HSE06 run on MgLa2Zn3 in P4/mmm (remark: doubtful: it relaxed to a cell whose proportions differ from the given one's by over 8%) finished: density of electronic states g(E) within roughly 0.4 eV on either side of the Fermi level = 0.538 states/eV per atom
BEEF-vdW run on RhPt2Zn in Cmmm, neutral Pt vacancy, 32-atom cell finished: density of electronic states g(E) within roughly 0.4 eV on either side of the Fermi level = 0.816 states/eV per atom
r2SCAN+rVV10 run on ZrTi₄N₂ (zirconium titanium nitride) in R3̄m, #166, Fe substituting for Ti (Fe_{Ti}) (site 2 of 2), 1 in 16 finished: density of electronic states g(E) within roughly 0.4 eV on either side of the Fermi level = 0.764 states/eV per atom, spin polarisation near the Fermi level = 3.08 %, net μ_spin per cell = 0.830 μ_B, largest atomic spin magnetic moment = 2.886 μ_B
r²SCAN run on intermetallic CaLaCd₂ in Fm3̄m, #225, Sc substituting for Ca (Sc_{Ca}), 12.5% Sc finished: density of electronic states g(E) within roughly 0.4 eV on either side of the Fermi level = 0.678 states/eV per atom
r²SCAN run on intermetallic Mo₂MnCr₂Fe in C2/m, #12 finished: density of electronic states g(E) within roughly 0.4 eV on either side of the Fermi level = 1.198 states/eV per atom
r²SCAN run on intermetallic Au₂ZnGa₂ in P6₃/mmc, #194, Cu substituting for Au (Cu_{Au}), 1 in 12 finished: density of electronic states g(E) within roughly 0.4 eV on either side of the Fermi level = 0.346 states/eV per atom
HSE06 run on intermetallic HfNi₄Au in F4̄3m, #216, Li substituting for Ni (Li_{Ni}), 1 in 16 finished: density of electronic states g(E) within roughly 0.4 eV on either side of the Fermi level = 0.403 states/eV per atom
HSE06 run on Zr5Rh2Pt in Fmmm, neutral B interstitial, 32-atom cell finished: density of electronic states g(E) within roughly 0.4 eV on either side of the Fermi level = 0.798 states/eV per atom
sX-LDA run on purple plague (AuAl2) in Fm-3m finished: density of electronic states g(E) within roughly 0.4 eV on either side of the Fermi level = 0.263 states/eV per atom
TM run on intermetallic TiTaAl₄ in I4̄m2, #119, neutral vacant Ta site (Va_{Ta}), 24-atom cell finished: density of electronic states g(E) within roughly 0.4 eV on either side of the Fermi level = 0.433 states/eV per atom
HSE06 run on Hf₂GeSb in P6₃/mmc, #194, neutral Ge-on-Hf antisite defect (Ge_{Hf}), 32-atom cell finished: density of electronic states g(E) within roughly 0.4 eV on either side of the Fermi level = 0.363 states/eV per atom
LDA run on Ru₂Si (ruthenium silicide) in Pnma, #62, Fe substituting for Si (Fe_{Si}), 1 in 8 finished: density of electronic states g(E) within roughly 0.4 eV on either side of the Fermi level = 0.800 states/eV per atom
HSE06 run on intermetallic Y₃PtGa₃ in P1̄, #2 finished: density of electronic states g(E) within roughly 0.4 eV on either side of the Fermi level = 0.450 states/eV per atom
vdW-DF3-opt2 run on InBi₄Se₇ (indium bismuth selenide) in P3̄m1, #164, neutral vacant Bi site (Va_{Bi}) (site 1 of 2), 36-atom cell (remark: doubtful: the average over energy may be far from the value at the Fermi level itself, and can even change the other way) finished: density of electronic states g(E) within roughly 0.4 eV on either side of the Fermi level = 0.142 states/eV per atom
optPBE-vdW run on Au3Cd5 in C2/c finished: density of electronic states g(E) within roughly 0.4 eV on either side of the Fermi level = 0.258 states/eV per atom
optB88-vdW run on intermetallic Pd₂Ag₅ in C2/m, #12, neutral vacant Ag site (Va_{Ag}) (site 3 of 3), 28-atom cell finished: density of electronic states g(E) within roughly 0.4 eV on either side of the Fermi level = 0.284 states/eV per atom